Computed values

formula	case	theory	remark	segregation energy from the same sort of site in bulk NiSi (negative if bound) (most stable site) [eV]
S substituting for Si at the (011) twin boundary in MnP-type NiSi	1.51 solute atoms per nm²	r2SCAN	not checked against measurements	-0.22